SrPtCuAl5 in Imm2, (010) surface, 10.9 Å film; r²SCAN; workfunction: 3.9 eV
Zn3Ca2Sr (101) surface in P4/mmm, no. 123, 10.5 Å thick layer; mTASK; workfunction: 2.3 eV
NiYGe2 (100) surface in Cmcm, no. 63, 6.1 Å thick layer; GGA-PBEsol; workfunction: 4.2 eV
IrSiTe (001) surface in P2_1/c, no. 14, 11.6 Å thick layer; GGA-PBEsol; workfunction: 4.7 eV
Sn2TaS4Se2 in Cm, no. 8, 2D sheet, 2 monolayers; rVV10 (remark: doubtful); workfunction: 5.5 eV
Ga2Zn6Mg (010) surface in Immm, no. 71, 11.1 Å thick layer; r2SCAN+D3(BJ); workfunction: 4.3 eV
Al6PdLa2 (10-10) surface in P-3m1, no. 164, 15.7 Å thick layer; GGA-PBEsol; workfunction: 3.2 eV
AlCu2Ag (001) surface in Pmmn, no. 59, 14.0 Å thick layer; HISS (remark: doubtful); workfunction: 4.3 eV
WTaS3Se in Pm, no. 6, 2D sheet, 1L nanosheet; r2SCAN+D3(BJ) (remark: doubtful); workfunction: 5.7 eV
Rh2Ir (001) surface in I4_1/amd, no. 141, 22.8 Å thick layer; HSE; workfunction: 5.5 eV
AuSb in Pnma, (010) surface, 7.6 Å film; HSE; workfunction: 4.6 eV
WPdP2 (11-20) surface in P6_3/mmc, no. 194, 8.5 Å thick layer; GGA-PBEsol; workfunction: 4.8 eV
CoMgGe (100) surface in P4/nmm, no. 129, 13.4 Å thick layer; r2SCAN+rVV10; workfunction: 4.4 eV
TiNbWAl in P4mm, (110) surface, 9.2 Å film; HSE; workfunction: 4.7 eV
Ni4S, (001) film, about 10 Å thick, with Mn for the outermost Ni; GGA-PBEsol; workfunction: 3.7 eV
Sc6GeTe5 (100) surface in C2/m, no. 12, 10.0 Å thick layer; HSE; workfunction: 3.4 eV
CrAu8Ag2 in P-1, (010) surface, 9.8 Å film; HISS (remark: not the ground state); workfunction: 4.8 eV
CaCu2Al in R-3m, (10-10) surface, 12.1 Å film; GGA-PBEsol; workfunction: 3.7 eV
ZrNb2Mo2, (001) film, about 9 Å thick (on the ordered crystal's own axes); GGA-PBEsol; workfunction: 4.5 eV
InAl2C in P63/mmc, (10-10) surface, 8.1 Å film; HSE (remark: doubtful: the k-mesh, or the interpolation on it, may be too coarse); workfunction: 3.7 eV
Ir4LaGe6 (001) surface in I-42m, no. 121, 13.4 Å thick layer; HSE; workfunction: 4.9 eV
Al5NiPdSr (010) surface in Imm2, no. 44, 10.8 Å thick layer; HSE; workfunction: 3.9 eV
Mo8NbTa2 (001) surface in C2/m, no. 12, 20.5 Å thick layer; r2SCAN+SOC; workfunction: 3.7 eV
Nb2Ta4C5 (110) surface in C2/m, no. 12, 4.5 Å thick layer; r²SCAN; workfunction: 3.6 eV